Simulation summary

Calculations on a neutral Zr interstitial in LiZrMn2Se6 (space group P-3m1) (30-atom cell) with DFT (PBEsol) yield a density of states within about 0.4 eV of the Fermi level of 0.461 states/eV per atom, a spin polarisation near the Fermi level of 36.76 %, a net spin moment of the cell of 23.74 μB and a largest spin moment on one atom of 4.270 μB.

With r2SCAN+D3(BJ)-ATM, we obtain for a Bi2Si2O7(110) slab (space group No. 12) (16.7 Å film) an ionization energy of 6.33 eV.

With HSE06 hybrid DFT, we obtain for MoCa3O6 (space group No. 148) a formation energy of -2.78 eV per atom.

Calculations on a neutral In vacancy in In2TaNbN4 (space group P-6m2) (32-atom cell) with r2SCAN meta-GGA yield a mean outward shift of the defect site's first shell of neighbours of 0.127 Å and a largest shift of a host atom of 0.140 Å.

Calculations on a 2D sheet of SnZr2Hf2S10 (space group No. 12) (1 layer) with r2SCAN+D3(BJ) yield an ionization energy of 6.83 eV.

With DFT-LDA, we obtain for AuPt5 (space group No. 123) a density of states within about 0.4 eV of the Fermi level of 1.363 states/eV per atom.

With rVV10, we obtain for NpSe3 (space group No. 11) a mean spacing of the layers of 9.377 Å.

With r2SCAN+D3(BJ), we obtain for a 2D sheet of SbSeCl (space group No. 166) (2 layers) an electron affinity of 4.47 eV.

Calculations on a CoYSb2(101) slab (space group No. 129) (7.8 Å film) with v2-sregTM yield a work function of 4.45 eV.

Calculations on a neutral cadmium-site vacancy (V_Cd) in Hg3CdSe2Te2 (space group No. 160) (32-atom cell, from the pure elements) with r2SCAN meta-GGA yield a formation energy of 2.69 eV.

Calculations on an indium-on-chromium substitution (In_Cr) in CrFr2Se2 (space group No. 72) (1 in 6) with DFT (PBEsol) yield a density of states within about 0.4 eV of the Fermi level of 0.421 states/eV per atom, a spin polarisation near the Fermi level of 94.88 %, a net spin moment of the cell of 20.98 μB and a largest spin moment on one atom of 3.676 μB.

Calculations on a (001) film of Mg2Zr2Zn (about 10 Å thick (on the ordered crystal's own axes), with In for the outermost Mg) with HSE06 hybrid DFT yield a work function of 3.77 eV.